DFT results

| Formula | Space group | System | Functional | Remark | Result |
|---|---|---|---|---|---|
| Pb2ZrTiO6 | Pmm2 | -1.5% biaxial strain in the (100) plane | SevenNet-0 (machine-learned potential) | - | energy relative to the unstrained cell 3.420 meV/atom; mean in-plane stress, positive in tension -2.768 GPa |
| GePb$_{7}$ | P$\bar{4}$3m | - | PET-OMAD-S (machine-learned potential) | without LO-TO splitting | top optical phonon 158 cm-1 |